With SOGGA11, we obtain for Zr3TiC2Ge2 (P3m1) an electronic density of states near the Fermi level (within about 0.2 eV) of 0.408 states/eV per atom.

Calculations on 211 MAX phase vanadium aluminium carbide with BLYP yield an electronic density of states near the Fermi level (within about 0.2 eV) of 0.585 states/eV per atom.

Calculations on tetragonal Cd2CoPtN (P4/mmm, no. 123) with DFT (PBEsol) yield an electronic density of states near the Fermi level (within about 0.2 eV) of 0.457 states/eV per atom, a C11 of 181.1 GPa, a C12 of 79.09 GPa, a C13 of 105.7 GPa, a C33 of 433.9 GPa and a C44 of 40.64 GPa.

Calculations on orthorhombic SrNiPb2 (Cmcm, no. 63) (at 3 gigapascals) with r2SCAN meta-GGA yield an electronic density of states near the Fermi level (within about 0.2 eV) of 0.543 states/eV per atom.

With HISS, we obtain for rhombohedral Co2NiSi2 (R3m, no. 160) an electronic density of states near the Fermi level (within about 0.2 eV) of 0.327 states/eV per atom.

Calculations on Zr2VMnGe2 (P-4m2) with MS-PBEl (remark: doubtful) yield an electronic density of states near the Fermi level (within about 0.2 eV) of 0.426 states/eV per atom, a spin polarisation near the Fermi level of 3.88 % and a maximum local spin moment of 2.691 Bohr magnetons.

Calculations on CrIr2Rh (P4/mmm) with PBEsol+SOC yield an electronic density of states near the Fermi level (within about 0.2 eV) of 0.811 states/eV per atom, a maximum local spin moment of 1.726 Bohr magnetons and a maximum absolute m_orb over all atomic sites of 0.044 Bohr magnetons.

Calculations on tetragonal Sc5PSe4 (I4/m, no. 87) (at 4 gigapascals) with HSE06 hybrid DFT yield an electronic density of states near the Fermi level (within about 0.2 eV) of 0.317 states/eV per atom.

With TASK, we obtain for Fe3GaSn2 (P6/mmm) (remark: not the ground state) an electronic density of states near the Fermi level (within about 0.2 eV) of 0.366 states/eV per atom, a spin polarisation near the Fermi level of -32.63 % and a maximum local spin moment of 2.554 Bohr magnetons.

Calculations on monoclinic Ta2NbMo6 (C2/m, no. 12) with r2SCAN meta-GGA yield an electronic density of states near the Fermi level (within about 0.2 eV) of 0.468 states/eV per atom.

With HSE12s, we obtain for rhombohedral Pt3Cu4 (R3m, no. 160) an electronic density of states near the Fermi level (within about 0.2 eV) of 0.312 states/eV per atom.

With HSEsol, we obtain for orthorhombic Co5Ni (Cmmm, no. 65) an electronic density of states near the Fermi level (within about 0.2 eV) of 0.335 states/eV per atom, a spin polarisation near the Fermi level of -44.62 % and a maximum local spin moment of 2.086 Bohr magnetons.

Calculations on rhombohedral Sc3VCo4 (R-3m, no. 166) with r2SCAN meta-GGA (remark: doubtful) yield an electronic density of states near the Fermi level (within about 0.2 eV) of 0.401 states/eV per atom, a spin polarisation near the Fermi level of 55.21 % and a maximum local spin moment of 1.353 Bohr magnetons.

With DFT (PBEsol), we obtain for monoclinic TiMo4Al (C2/m, no. 12) (uniaxial strain ε = -0.75% along [001]) an electronic density of states near the Fermi level (within about 0.2 eV) of 0.818 states/eV per atom, an energy difference ΔE with respect to the unstrained lattice of 0.741 meV per atom and a tension-positive uniaxial stress of -1.948 GPa.

Calculations on orthorhombic YCo (Cmcm, no. 63) (uniaxial strain ε = -3% along [100]) with HSE06 hybrid DFT yield an electronic density of states near the Fermi level (within about 0.2 eV) of 0.460 states/eV per atom and an avg. Fermi velocity vF of 4.354 10⁵ m/s.

Calculations on orthorhombic ScNb2In3 (Cmmm, no. 65) with MGGAC yield an electronic density of states near the Fermi level (within about 0.2 eV) of 0.489 states/eV per atom.

With DFT (PBEsol), we obtain for tetragonal VCoGe2 (P4/nmm, no. 129) ((001) biaxial strain, ε = +1%) an electronic density of states near the Fermi level (within about 0.2 eV) of 0.758 states/eV per atom, an energy difference ΔE with respect to the unstrained lattice of 2.657 meV per atom and a ⟨σ∥⟩ (tension positive) of 3.134 GPa.

With r2SCAN meta-GGA, we obtain for BaAu2 (P6/mmm) an electronic density of states near the Fermi level (within about 0.2 eV) of 0.297 states/eV per atom, an avg. Fermi velocity vF of 7.083 10⁵ m/s, a modulus of rigidity (Hill average) of 17.87 GPa, an aggregate Young's modulus Y (VRH) of 48.05 GPa, a C11 of 94.90 GPa and a C12 of 66.38 GPa.

With DFT-LDA, we obtain for Sn2GeSiN4 (I-42m) an electronic density of states near the Fermi level (within about 0.2 eV) of 0.345 states/eV per atom.

Calculations on MgZrCo2 (Fm-3m) with DFT (PBEsol) yield an electronic density of states near the Fermi level (within about 0.2 eV) of 0.412 states/eV per atom and an avg. Fermi velocity vF of 3.416 10⁵ m/s.

Calculations on Ca4AgPd3Zn2 (C2) with SG4 yield an electronic density of states near the Fermi level (within about 0.2 eV) of 0.438 states/eV per atom.

With r2SCAN meta-GGA, we obtain for tetragonal ThCr2Ge2 (I4/mmm, no. 139) (at 2.5 gigapascals) an electronic density of states near the Fermi level (within about 0.2 eV) of 0.381 states/eV per atom and a maximum local spin moment of 3.249 Bohr magnetons.

With r2SCAN+SOC, we obtain for tetragonal CaAg6Sn2 (P4/mmm, no. 123) an electronic density of states near the Fermi level (within about 0.2 eV) of 0.239 states/eV per atom.

With HSEsol, we obtain for tetragonal Y4Hf3 (I4/mmm, no. 139) (remark: doubtful: it relaxed to a cell whose proportions differ from the given one's by over 8%) an electronic density of states near the Fermi level (within about 0.2 eV) of 0.993 states/eV per atom.

Calculations on KNi2Se2 (I4/mmm) with r2SCAN meta-GGA yield an electronic density of states near the Fermi level (within about 0.2 eV) of 1.117 states/eV per atom.

With HSE12s, we obtain for monoclinic IrSn (P2_1/c, no. 14) an electronic density of states near the Fermi level (within about 0.2 eV) of 0.100 states/eV per atom.

Calculations on cubic TiCoPtAl (F-43m, no. 216) (uniaxial strain ε = -1.2% along [001]) with DFT (PBEsol) yield an electronic density of states near the Fermi level (within about 0.2 eV) of 0.798 states/eV per atom, an avg. Fermi velocity vF of 2.217 10⁵ m/s, a spin polarisation near the Fermi level of -10.43 %, a maximum local spin moment of 1.214 Bohr magnetons, an E_MCA (positive: easy axis, negative: easy plane) of 0.044 meV per atom and a magnetocrystalline anisotropy energy per unit volume (positive values favor an easy axis) of 0.517 MJ/m³.

Calculations on orthorhombic LiAgHgTaTe4 (P222, no. 16) with r2SCAN meta-GGA yield an electronic density of states near the Fermi level (within about 0.2 eV) of 0.230 states/eV per atom.

With MS-PBEl, we obtain for tetragonal Ru3ZnSi2 (P4/mmm, no. 123) (at 9 gigapascals) an electronic density of states near the Fermi level (within about 0.2 eV) of 0.586 states/eV per atom.

With optB88-vdW, we obtain for tetragonal AgAl2S4 (P-42m, no. 111) ((001) biaxial strain, ε = +0.5%) an electronic density of states near the Fermi level (within about 0.2 eV) of 0.602 states/eV per atom, an energy difference ΔE with respect to the unstrained lattice of 0.331 meV per atom and a ⟨σ∥⟩ (tension positive) of 0.414 GPa.

Calculations on rhombohedral NiCu2Sn4 (R-3m, no. 166) with MS0 yield an electronic density of states near the Fermi level (within about 0.2 eV) of 0.385 states/eV per atom.

Calculations on Fe3CoN4 (P-43m) (+1.5% biaxial strain in the (001) plane) with AM05 yield an electronic density of states near the Fermi level (within about 0.2 eV) of 0.540 states/eV per atom.